Within PBEsol, SrTaNO2 (P4mm, No. 99) is found to have a heat of formation of -2.4 eV atom⁻¹.
Within mBEEF, CsNa2As (R-3m, No. 166) is found to have a heat of formation of -0.5 eV atom⁻¹.
Within HSE06, Y2CrAlO6 (P4/mmm) (remark: not the ground state) is found to have a heat of formation of -3.1 eV atom⁻¹.
CuNb (Pm-3m, No. 221) was studied in PET-OMat-S (machine-learned potential), where its heat of formation equals 0.2 eV atom⁻¹.
NbSnSe4 (C2/m, No. 12) was studied in rev-vdW-DF2, where its heat of formation equals -0.5 eV atom⁻¹.
Within r2SCAN, Cr2AgN (Pmmn, No. 59) (remark: not the ground state; doubtful: it includes the strain energy of another functional's geometry) is found to have a heat of formation of -0.1 eV atom⁻¹.
Within PBEsol, HfV6P4 (P-6m2, No. 187) is found to have a heat of formation of -0.9 eV atom⁻¹.
Within r2SCAN, PbHg2STe2 (Imm2, No. 44) is found to have a heat of formation of -0.2 eV atom⁻¹.
Within MACE-MPA-0 (machine-learned potential), Hf2Cr2AlC3 (P6_3/mmc, No. 194) is found to have a heat of formation of -0.5 eV atom⁻¹.
Mg3CdIr4Rh4Al4 (P-43m, No. 215) was studied in r2SCAN, where its heat of formation equals -0.7 eV atom⁻¹.
Within PBEsol, LaCo6As2 (P4/mmm) is found to have a heat of formation of -0.3 eV atom⁻¹.
Ni3Zn3Ga2 (Pmmm, No. 47) was studied in LDA (remark: doubtful: it includes the strain energy of another functional's geometry), where its heat of formation equals -0.3 eV atom⁻¹.
Sc4AsTeSe3 (P1) (P1 order) was studied in HSE06 (remark: doubtful: it includes the strain energy of another functional's geometry), where its heat of formation equals -1.7 eV atom⁻¹.
Within rVV10, Mg3Sc4Al (P4/mmm, No. 123) is found to have a heat of formation of -0.1 eV atom⁻¹.
Within r2SCAN, Rb2KAs (P6_3/mmc, No. 194) is found to have a heat of formation of -0.4 eV atom⁻¹.
antiperovskite Ca3SnO (Pm-3m, No. 221) was studied in SevenNet-l3i5 (machine-learned potential), where its heat of formation equals -1.6 eV atom⁻¹.
Zr2Ag2Mg3Sn (Fmmm) was studied in LDA (remark: doubtful: it includes the strain energy of another functional's geometry), where its heat of formation equals -0.2 eV atom⁻¹.
Within MS-PBEl, Fe5RhPt2 (I4/mmm, No. 139) (remark: doubtful: it includes the strain energy of another functional's geometry) is found to have a heat of formation of -0.2 eV atom⁻¹.
Within PET-OMAD-S (machine-learned potential), TaZrAl4 (F-43m, No. 216) is found to have a heat of formation of -0.4 eV atom⁻¹.
Within PET-OMat-S (machine-learned potential), InGa2Al3P6 (P3m1, No. 156) is found to have a heat of formation of -0.5 eV atom⁻¹.
Na2ZnCdAs2 (P-4m2, No. 115) was studied in PET-OMat-S (machine-learned potential), where its heat of formation equals -0.4 eV atom⁻¹.
TiCo3 (Fm-3m, No. 225) was studied in r2SCAN, where its heat of formation equals -0.2 eV atom⁻¹.
Within PBEsol, HfZr2Pt2NiAl3 (Cm) is found to have a heat of formation of -0.9 eV atom⁻¹.
MnNi5Al4 (P4/mmm, No. 123) was studied in PBEsol, where its heat of formation equals -0.5 eV atom⁻¹.
Within LDA, Hf2PdNiSi4 (Pm, No. 6) (remark: doubtful: it includes the strain energy of another functional's geometry) is found to have a heat of formation of -0.5 eV atom⁻¹.
Au2Ag6As (Immm) was studied in r²SCAN+SOC (remark: doubtful: it includes the strain energy of another functional's geometry), where its heat of formation equals 0.0 eV atom⁻¹.
Zr2Ti2C3 (C2/m, No. 12) was studied in SOGGA11 (remark: doubtful: it includes the strain energy of another functional's geometry), where its heat of formation equals -1.1 eV atom⁻¹.
MgSnF6 (P312, No. 149) was studied in PET-MAD-S 1.6 (machine-learned potential), where its heat of formation equals -3.2 eV atom⁻¹.
Sc4ZrCd5 (P4/mmm, No. 123) was studied in r²SCAN+D3(BJ), where its heat of formation equals -0.3 eV atom⁻¹.
LiBi4Sb3O14 (C2/c, No. 15) was studied in r²SCAN+D3(BJ), where its heat of formation equals -1.6 eV atom⁻¹.
RhSbS (Pmn2_1, No. 31) was studied in PET-MAD-S 1.6 (machine-learned potential), where its heat of formation equals -0.7 eV atom⁻¹.
Within PBEsol, Hf3Nb2Pt (Cmmm, No. 65) is found to have a heat of formation of -0.3 eV atom⁻¹.